DFT results

## monoclinic (P21/c) Hf0.5Zr0.5O2 with Er on 6.25% of the cation sites and compensating vacancies on 1.56% of the O sites, stress-free, one quasi-random Hf15Zr15Er2O63 cell
LDA results
remark: not checked against measurements
shortest edge of the pseudocubic cell: 5.099 Å
middle edge of the pseudocubic cell: 5.164 Å
longest edge of the pseudocubic cell: 5.253 Å

## HfO2:La,Ce (antipolar Pbca, La = 6.25% of cations, Ce = 3.12% of cations, compensating V_O = 1.56% of O sites), fully relaxed, single Hf29La2CeO63 SQS
r2SCAN+rVV10 results
remark: not checked against measurements
shortest edge of the pseudocubic cell: 5.036 Å
middle edge of the pseudocubic cell: 5.116 Å
longest edge of the pseudocubic cell: 5.256 Å

## Hf0.5Zr0.5O2 in the tetragonal P42/nmc phase with 6.25% indium and 6.25% tantalum substitution on the cation sublattice, fully relaxed, single Hf14Zr14In2Ta2O64 SQS
PBEsol results
remark: not checked against measurements
shortest edge of the pseudocubic cell: 5.060 Å
middle edge of the pseudocubic cell: 5.065 Å
longest edge of the pseudocubic cell: 5.195 Å

## Si-doped t-HfO2 (P42/nmc, 6.25% Si on cation sites), lattice-matched to the polar phase's (111) plane under 0% biaxial strain, own minimum-energy orientation, cation disorder from a single Hf30Si2O64 SQS
LDA results
remark: not checked against measurements; the tetragonal cell is distorted, and is tetragonal only on average
shortest edge of the pseudocubic cell: 5.007 Å
middle edge of the pseudocubic cell: 5.024 Å
longest edge of the pseudocubic cell: 5.146 Å

## monoclinic ZrO2 (P21/c) alloyed with Ge at 9.38% of the metal sites, fully relaxed, single Zr29Ge3O64 SQS
PBEsol results
remark: not checked against measurements
shortest edge of the pseudocubic cell: 5.105 Å
middle edge of the pseudocubic cell: 5.132 Å
longest edge of the pseudocubic cell: 5.347 Å

## tetragonal (P42/nmc) ZrO2 with Sr on 6.25% of the cation sites and compensating vacancies on 3.12% of the O sites, clamped to the polar phase's (111) plane at 0% biaxial strain, in its own lowest orientation, one quasi-random Zr30Sr2O62 cell
r2SCAN+rVV10 results
remark: not checked against measurements
shortest edge of the pseudocubic cell: 5.102 Å
middle edge of the pseudocubic cell: 5.133 Å
longest edge of the pseudocubic cell: 5.202 Å

## antipolar o-ZrO2 (Pbca) with Ge substituted at 6.25% of the cation sites, lattice-matched to the polar phase's (001) plane under -3% biaxial strain, own minimum-energy orientation, cation disorder from a single Zr30Ge2O64 SQS
r2SCAN+rVV10 results
remark: not checked against measurements
shortest edge of the pseudocubic cell: 4.891 Å
middle edge of the pseudocubic cell: 5.137 Å
longest edge of the pseudocubic cell: 5.261 Å

## antipolar o-ZrO2 (Pbca) with Si substituted at 9.38% of the cation sites, fully relaxed, single Zr29Si3O64 SQS
r2SCAN results
remark: not checked against measurements
shortest edge of the pseudocubic cell: 5.021 Å
middle edge of the pseudocubic cell: 5.107 Å
longest edge of the pseudocubic cell: 5.210 Å

## P21/c monoclinic ZrO2 doped with Si on 6.25% of cation sites, dopants filling adjacent cation planes in turn, planes normal to b of the polar phase, Zr30Si2O64 cell at its equilibrium lattice parameters
LDA results
remark: not checked against measurements; the monoclinic phase is strongly distorted
shortest edge of the pseudocubic cell: 5.071 Å
middle edge of the pseudocubic cell: 5.108 Å
longest edge of the pseudocubic cell: 5.290 Å

## O-deficient t-ZrO2 (P42/nmc) with 1.56% of O sites vacant and uncompensated, coherent with the polar phase's (001) plane at 0% biaxial strain, in its own energetically preferred orientation, Zr32O63 simulation cell
PBEsol results
remark: not checked against measurements
shortest edge of the pseudocubic cell: 5.051 Å
middle edge of the pseudocubic cell: 5.060 Å
longest edge of the pseudocubic cell: 5.255 Å

## HfO2 with the monoclinic P21/c structure, Sr acceptors on 3.12% of the cation sublattice, O-site vacancies (1.56%) providing charge compensation, lattice-matched to the polar phase's (001) plane under +3% biaxial strain, own minimum-energy orientation, cation disorder from a single Hf31SrO63 SQS
PBEsol results
remark: not checked against measurements
shortest edge of the pseudocubic cell: 5.091 Å
middle edge of the pseudocubic cell: 5.174 Å
longest edge of the pseudocubic cell: 5.397 Å

## tetragonal (P42/nmc) Hf0.5Zr0.5O2 with Gd on 6.25% of the cation sites and compensating vacancies on 1.56% of the O sites, clamped to the polar phase's (001) plane at 0% biaxial strain, in its own lowest orientation, one quasi-random Hf15Zr15Gd2O63 cell
r2SCAN results
remark: not checked against measurements
shortest edge of the pseudocubic cell: 5.070 Å
middle edge of the pseudocubic cell: 5.118 Å
longest edge of the pseudocubic cell: 5.284 Å